Simulation summary

- As3Sc3Sr (R-3c, No. 167): r²SCAN magnetization M 0.00 μ_B/atom
- Cs2CuInCl6 (Fm-3m): HSEsol computed min. direct gap 1.37 eV, computed SOC-corrected band gap 1.36 eV, calculated density 4.21 g cm⁻³, energy relative to competing phases 31 meV atom⁻¹
- Cr2PtRb2Se4 (Fmmm, No. 69): r²SCAN+rVV10 largest atomic magnetic moment 3.33 μ_B, magnetic polarization J 0.00 T, energy of the lowest non-ferromagnetic order relative to the ferromagnetic state -102 meV per magnetic atom
- O2SrY (P21/m, No. 11): r²SCAN calculated density 4.62 g cm⁻³, energy relative to competing phases 63 meV atom⁻¹, cohesive energy (E_coh) 6.01 eV/atom, electronic DOS g(EF) 0.08 per eV per atom
- Li5BiO (P212121): r²SCAN magnetization M 0.00 μ_B/atom
- zinc silicate-III, (210) surface: r²SCAN ionization potential (IP) 7.30 eV
- Nd2PbPd (P42/mnm, No. 136): r²SCAN calculated density 8.59 g cm⁻³, energy relative to competing phases 137 meV atom⁻¹, electronic DOS g(EF) 0.87 per eV per atom
- Co4Ge4Ta (C2/m, No. 12): r²SCAN computed VBM–CBM gap 0.00 eV
- MoNaO2 (R-3m, No. 166), (10-17) surface: r²SCAN γ_surf 0.18 J m-2
- AlGeMn2Th (I4mm, No. 107), (110) surface: r²SCAN γ_surf 1.59 J m-2
- CrMoN4Y (Imm2, No. 44): r²SCAN calculated density 5.98 g cm⁻³, energy relative to competing phases 116 meV atom⁻¹, cohesive energy (E_coh) 5.55 eV/atom, electronic DOS g(EF) 0.08 per eV per atom
- BBeTa (P63/mmc, No. 194): r²SCAN magnetization M 0.00 μ_B/atom
- Al2GaMoTe6 (P1, No. 1): r²SCAN+rVV10 calculated density 5.39 g cm⁻³, energy relative to competing phases 42 meV atom⁻¹, cohesive energy (E_coh) 3.55 eV/atom
- Si2Tl5 (P-3m1, No. 164): r²SCAN E_f 0.03 eV/atom
- IrMn2O6 (P21/c, No. 14): r²SCAN+U calculated density 7.53 g cm⁻³, energy relative to competing phases 8 meV atom⁻¹
- Mn4Ta3Zr (Im-3m, No. 229), double counting: fixed, bands: r2scan, kelvin: 600: r²SCAN+DMFT at 600 K with a fixed double counting relative DMFT spectral weight of the magnetic ions at the poorer gap edge (taken as 0 for no gap or a gap set by a wide band) 0.00 %
- In2N (P-3m1, No. 164): r²SCAN (remark: the magnetic order is undecided) largest atomic magnetic moment 0.45 μ_B, magnetic polarization J 0.00 T, abs(P(EF)) 0.00 %, energy of the lowest non-ferromagnetic order relative to the ferromagnetic state -1 meV per magnetic atom
- GaScSeTe2 (P-3, No. 147): r²SCAN+rVV10 magnetization M 0.00 μ_B/atom
- SrBi5O9 (P1): r²SCAN+rVV10 compression modulus 56 GPa
- BeNiW (Pnma, No. 62), (100) surface, without spin polarization: r²SCAN γ_surf 3.53 J m-2
- MnThN3 (Pm-3m), (211) surface: PBEsol γ_surf 0.66 J m-2
- Au3Os5Ta24 (Im-3, No. 204): r²SCAN magnetization M 0.00 μ_B/atom
- CoPtGa2O6 (I41/acd): r²SCAN+U (remark: the magnetic order is undecided) largest atomic magnetic moment 2.67 μ_B, magnetic polarization J 0.16 T, energy of the lowest non-ferromagnetic order relative to the ferromagnetic state -2 meV per magnetic atom
- Sr2GeO4 (strontium orthogermanate) (I4/mmm, No. 139): r²SCAN magnetization M 0.00 μ_B/atom